First-principles data

compound; symmetry; theory; energy of formation [eV/atom]
monoclinic Ba2GdBiO6; C2/m, #12; DFT (PBE); -2.39
triclinic Rb3Mo7S14Cl3; P1, #1; r2SCAN+rVV10; -1.23
hexagonal Nb2NS2; P6_3/mmc, #194; r2SCAN+rVV10; -1.20
monoclinic KNaCdO2; C2/c, #15; DFT (r2SCAN); -1.32
rhombohedral BiAlF6; R-3, #148; DFT (r2SCAN); -3.19
monoclinic SrTh2I6; C2/m, #12; r2SCAN+rVV10; -1.42
BaBOF3; P41212; DFT (r2SCAN); -3.56
tetragonal CuV2S4; I4_1/amd, #141; DFT (r2SCAN); -1.00